Simulation summary

MoS2, sheet; PBEsol; ionization energy: 5.90 eV
WSTe, sheet, strained -0.5% along both in-plane axes; PBEsol (remark: doubtful); ionization energy: 4.36 eV
Sb2Se3, sheet; HSE06@PBE; ionization energy: 5.37 eV
GaS, sheet; PBEsol; ionization energy: 6.26 eV
GeSb2SeTe3, sheet, strained +1% along both in-plane axes; PBE+D2 (remark: doubtful); ionization energy: 4.64 eV
In4N3Cl3, sheet; PBE (remark: doubtful); ionization energy: 5.94 eV
InGe2SbS5, sheet, strained +2.4% along both in-plane axes; HSE06@PBE (remark: doubtful); ionization energy: 5.99 eV
AlBSb2, sheet; PBE; ionization energy: 4.80 eV
TiSnS4, sheet, using the ZrSnS4 cell parameters; r2SCAN; ionization energy: 6.91 eV
BaSn3O4, sheet; SCAN (remark: doubtful); ionization energy: 3.10 eV
CoCl2, sheet; HSE06; ionization energy: 8.10 eV
BiSbS3, sheet, strained +1.6% along both in-plane axes; PBE (remark: doubtful); ionization energy: 6.25 eV